{"compound": "α-cristobalite SiO2 (101) with silanol number α_OH = 4.9 nm⁻² (single silanols)", "system": "O atom (in C2H6GaO3; bonded to O and Ga; accepting an H bond from O) of the adsorbed product of the step O-GaMe2* + O3 → O-GaMe(OOOMe)* (earlier: GaMe3 binds at O-H and loses Me as CH4), coverage 0.61 per nm²", "method": "HSE06 ΔSCF on r2SCAN+rVV10 geometries", "remark": "its lab check passed, but had no case like this; the product may have lower forms", "E_B(O 1s) (adsorbate-free surface E_vac = 0, calibrated to one experimental line) [eV]": 537.87, "E_B(O 1s) − E_B(substrate O 1s) [eV]": -0.08}